[ωB97X-D3(BJ)] gaseous W(CO)3(N2)⁺, doublet, cation of: tricarbonyl(dinitrogen)tungsten: Hirshfeld charge on the W atom = 0.54 e, least positive Hirshfeld charge on one carbonyl ligand = 0.05 e, most positive Hirshfeld charge on one carbonyl ligand = 0.12 e, Hirshfeld charge on the dinitrogen ligand = 0.21 e, Hirshfeld spin population on the W atom = 0.70, lowest Hirshfeld spin population on one carbonyl ligand = 0.06
[ωB97X-D3(BJ)] gaseous WOI⁺, triplet, cation of: iodooxotungsten: Hirshfeld charge on the W atom = 0.95 e, Hirshfeld charge on the O atom = -0.16 e, Hirshfeld charge on the I atom = 0.21 e, Hirshfeld spin population on the W atom = 1.95, Hirshfeld spin population on the O atom = -0.06, Hirshfeld spin population on the I atom = 0.11
[ωB97X-D3(BJ)] gaseous WEtF5⁻, doublet, anion of: ethylpentafluorotungsten: Hirshfeld charge on the W atom = 0.67 e, Hirshfeld charge on the ethyl ligand = -0.30 e, least positive Hirshfeld charge on one F atom = -0.34 e, most positive Hirshfeld charge on one F atom = -0.22 e, Hirshfeld spin population on the W atom = 0.80, Hirshfeld spin population on the ethyl ligand = 0.03
[ωB97X-D3(BJ)] gaseous WO(OH)2⁺, doublet, cation of: dihydroxooxotungsten: Hirshfeld charge on the W atom = 1.12 e, Hirshfeld charge on the lone O on the central W = -0.20 e, Hirshfeld charge on each hydroxo ligand = 0.04 e, Hirshfeld spin population on the W atom = 0.98, Hirshfeld spin population on the lone O on the central W = 0.00, Hirshfeld spin population on each hydroxo ligand = 0.01